Computed values

MACE-MPA-0 (machine-learned potential) predicts that Bi2OSe2(100) in #129 (4.0 Å film) has a surface energy of 0.22 J/m².

SevenNet-0 (machine-learned potential) gives neutral v_Al (14-fold site) in IrCo2Ni3Al6 in #139 (24-atom cell, from the pure elements) a formation energy of 2.29 eV.